- lithium barium magnesium silicide Li2BaMg2Si2 (R-3m, no. 166), (10-10) face, 6.5 Å film: BLYP (remark: doubtful: it includes the strain energy of another functional's geometry) specific surface energy 0.80 J m-2
- scandium zirconium silicide ScZrSi (P4/nmm, no. 129), (100) face, 8.0 Å film: WC (remark: doubtful: it includes the strain energy of another functional's geometry) specific surface energy 1.73 J m-2
- intermetallic Ni2In2Bi (P3m1, no. 156), (11-20) face, 4.4 Å film: MACE-MPA-0 (machine-learned potential) specific surface energy 0.58 J m-2
- B2 LuCd, (110) face, 12.8 Å film: PBEsol specific surface energy 1.18 J m-2
- intermetallic Pt3Zn2 (R-3m, no. 166), (10-11) face, 7.3 Å film: r2SCAN specific surface energy 1.75 J m-2
- Ga5Ge (Cmmm), (010) surface, 17.9 Å film: SG4 (remark: doubtful: it includes the strain energy of another functional's geometry) specific surface energy 0.79 J m-2
- Mg3RuRh2Sn3 (P-62m), (10-10) surface, 19.5 Å film: PET-OMat-S (machine-learned potential) specific surface energy 1.16 J m-2
- intermetallic VIrAl2 (Fm-3m, no. 225), (110) face, 6.4 Å film: MACE-MPA-0 (machine-learned potential) specific surface energy 1.65 J m-2